{"compound": "NiRh3O8", "space_group": "Immm", "method": "r²SCAN", "net magnetic moment μ [Bohr magnetons per atom]": 0.30}
{"compound": "KLiBa2B12Se2", "space_group": "C2221", "method": "r²SCAN", "net magnetic moment μ [Bohr magnetons per atom]": 0.00}
{"compound": "RbSi11P3", "space_group": "P2/m", "method": "r2SCAN+rVV10", "net magnetic moment μ [Bohr magnetons per atom]": 0.00}
{"compound": "KHf3N4", "space_group": "R-3m", "method": "r²SCAN", "net magnetic moment μ [Bohr magnetons per atom]": 0.00}
{"compound": "Hg(NO3)2", "space_group": "Pa-3", "method": "r2SCAN+D4", "net magnetic moment μ [Bohr magnetons per atom]": 0.00}
{"compound": "PbSc2S4", "space_group": "Fd-3m", "method": "r2SCAN+rVV10", "net magnetic moment μ [Bohr magnetons per atom]": 0.00}
{"compound": "Ba9Ni4Sn5O27", "space_group": "Cm", "method": "r²SCAN", "net magnetic moment μ [Bohr magnetons per atom]": 0.00}
{"compound": "CsIn2Te4", "space_group": "C2/m", "method": "r2SCAN+rVV10", "net magnetic moment μ [Bohr magnetons per atom]": 0.00}